Calculated properties

1. NaTl$_{3}$Te$_{2}$ (30$\bar{1}$) (space group C2/m, no. 12): r2SCAN+rVV10 surface energy 0.25 J/m2
2. Mn$_{3}$Au$_{11}$ (110) (space group C2/m, no. 12): r2SCAN surface energy 1.22 J/m2
3. SiSeS (100) (space group P2$_{1}$/c, no. 14): r2SCAN surface energy 0.02 J/m2
4. BaTeS$_{3}$ (210) (space group Pnma, no. 62): r2SCAN+rVV10 surface energy 0.37 J/m2
5. Ag$_{2}$SO$_{3}$ (110) (space group P2$_{1}$/c, no. 14): r2SCAN surface energy 0.36 J/m2
6. BeZnSn$_{2}$As$_{4}$ (102) (space group I$\bar{4}$2m, no. 121): r2SCAN+rVV10 surface energy 0.87 J/m2
7. YMoB$_{4}$ (041) (space group Pbam, no. 55): r2SCAN surface energy 2.48 J/m2
8. Y2Ge2O7 (space group P-1), (010) surface: r2SCAN surface energy 0.82 J/m2
9. InS (space group P3m1), (01-13) surface: r2SCAN+rVV10 (remark: perhaps lowered by a distortion) surface energy 0.34 J/m2
10. HgTeO$_{3}$ ($\bar{1}$11) (space group P$\bar{1}$, no. 2): r2SCAN surface energy 0.27 J/m2
11. Y$_{4}$ZrN$_{5}$ (310) (space group I4/m, no. 87): r2SCAN surface energy 1.22 J/m2
12. Zr$_{2}$Co$_{3}$Ga (11$\bar{2}$2) (space group P6$_{3}$/mmc, no. 194): r2SCAN surface energy 2.13 J/m2